Simulation summary

| formula | space group | theory | net magnetization [μ_B/atom] |
|---|---|---|---|
| TiTaNbMo | F-43m | r2SCAN+rVV10 | 0.00 |
| VO | P63/mmc | r2SCAN+U | 0.00 |
| hexagonal V$_{2}$N | - | r²SCAN | 0.00 |
| Ni$_{2}$Ag$_{3}$F$_{7}$ | C2/m | r2SCAN+U | 0.00 |